Simulation summary

1. (100) tetragonal FeLiP surface (P4/nmm), film thickness 9.1 Å: DFT (PBEsol) (remark: doubtful) density of states within about 0.2 eV of the Fermi level 0.662 states/eV per atom
2. cubic SnOS (P213), Zr(Sn) defect, 1-in-8 replacement: DFT (PBEsol) substitution energy -5.00 eV
3. (100) perovskite MnCaO3 surface (Pnma), film thickness 10.7 Å: DFT (LDA) (remark: not the ground state) largest spin moment on one atom 2.892 μB
4. orthorhombic CuAgAs2Te2 (Pmn21), P(Te) defect (next to 3 Ag and 1 As), 1-in-8 replacement: AM05 (remark: doubtful: it includes the strain energy of another functional's geometry) substitution energy 0.15 eV